Within HSE06, Pb2SnZnS4 (space group No. 6) is found to have a minimum first-shell distance around Pb of 2.674 Å and a longest Pb bond length in the first coordination shell of 3.541 Å.
PbSn4HgSe6 (space group No. 10) was studied in r2SCAN, where its minimum first-shell distance around Pb equals 3.036 Å and its longest Pb bond length in the first coordination shell equals 3.061 Å.
Within r2SCAN, PbGe2Si5 (space group No. 25) (+1.2% uniaxial deformation along [001]) (remark: doubtful: the k-mesh, or the interpolation on it, may be too coarse) is found to have a minimum first-shell distance around Pb of 2.610 Å.
Within HSE06, Pb7SnS6Se2 (space group No. 10) is found to have a minimum first-shell distance around Pb of 2.957 Å and a longest Pb bond length in the first coordination shell of 3.043 Å.